First-principles data

[r2SCAN+rVV10] bare Pt(111) slab, reaction MoO2Br2 → MoO2Br* + Br*, surface cell area 1.07 nm² (remark: its electronic state is in doubt): dTS(Mo–Br) of the bond cleaved in the reaction = 2.49 angstrom, lower bound on ν_imag of the transition state = 26 cm^-1